DFT results

Within r2SCAN on HSE06 geometries, the Cr_i–Al_Si complex in diamond cubic Si (Fd-3m) (charge +1, spin 2, about Cs symmetry, nucleus: Si with 3 Si at 2.35 to 2.37 Å, 1 Al at 2.55 Å and 1 Cr at 2.65 Å, 2.65 Å from the atom with the most spin, mean of 2 alike) (remark: the isotropic part lacks core polarization) is found to have an isotropic ²⁹Si hyperfine coupling a of 6.92 MHz and an axial ²⁹Si hyperfine coupling b (A∥ = a + 2b) of 2.38 MHz.
the transition state of the gas-phase reaction Al(CH3CH(CH3)O)(CH3)2 + Si(OH)(OSiH3)3 → Al(OSi(OSiH3)3)(CH3CH(CH3)O)(CH3) + CH4 (singlet path; second reactant: a molecular model of a lone silanol; surface modeled: silica) was studied in ωB97X-D3(BJ), where its magnitude of the imaginary frequency equals 1203 cm-1, its Al-H distance (additional bond between the two reactants) equals 1.80 Å, its Al-H Mayer bond order (additional bond between the two reactants) equals 0.15 and its total Hirshfeld charge on the first reactant's atoms equals 0.05 e.
Within DD-r2SCAN, Sb_N in wurtzite GaN (in its lowest form at each charge) (remark: the spin is unsure; not checked against measurements) is found to have a lowest principal value of the elastic dipole (positive if it expands the crystal) (charge +2, Fermi level at the valence band top) of 28.9 eV, a middle principal value of the elastic dipole (positive if it expands the crystal) (charge +2, Fermi level at the valence band top) of 28.9 eV and a highest principal value of the elastic dipole (positive if it expands the crystal) (charge +2, Fermi level at the valence band top) of 32.7 eV.
Within r2SCAN with half a core hole, an O atom (of a hydroxyl; neighbours Ga at 2.02 Å (which has 5 O), In at 2.06 Å (5 O); H at 0.981 Å; 0.98 Å from the defect) at interstitial H (charge +1; as a hydroxyl; nearest metals Ga at 2.5 Å, Ga at 2.6 Å, Zn at 2.6 Å, In at 2.7 Å and Ga at 2.9 Å) in a-InGaZnO4 at a low density of 5.24 g/cm³ (1 eV broadening, energy scale calibrated to ZnO's measured peak) (remark: such values missed their lab check; a learned potential made the glass) is found to have an onset of the O K-edge absorption (where the cross-section reaches 0.25 Mb) of 532.71 eV, a centroid of the O K-edge absorption (over 528 to 548 eV) of 540.41 eV, a peak energy of the O K-edge absorption (1st of 2 peaks) of 534.3 eV and a peak energy of the O K-edge absorption (2nd of 2 peaks) of 541.0 eV.
surface-bound NO on the mixed Co/Si-terminated (100) plane of CoSi (1.17 nm² cell) was studied in optB88-vdW//rev-vdW-DF2 (remark: not checked against measurements; a forced packing, past saturation), where its mean adsorption energy per adsorbate (negative if bound) (15.4 per nm²) equals -1.21 eV.
a Σ99(771) symmetric tilt grain boundary with rotation axis [1-10] in fcc copper was studied in r²SCAN (remark: not checked against measurements), where its work of separation equals 2.98 J/m².
a two-atom system of uncharged B and P in free space (lowest electronic state found) was studied in scalar-relativistic r2SCAN, where its highest occupied orbital energy (0.07 Å apart) equals -1.96 eV, its highest occupied orbital energy (0.1 Å apart) equals -2.48 eV, its highest occupied orbital energy (0.125 Å apart) equals -2.52 eV, its highest occupied orbital energy (0.15 Å apart) equals -1.97 eV, its highest occupied orbital energy (0.2 Å apart) equals -6.87 eV and its highest occupied orbital energy (0.25 Å apart) equals -9.52 eV.
the gas-phase dissociative electron attachment e⁻ + Ir(EtCp)(CO)2 → Ir(EtCp)(CO)⁻ + CO was studied in PBE0-D3(BJ)//ωB97X-D3(BJ) (remark: not checked against measurements), where its thermochemical threshold energy at 0 K equals 1.55 eV.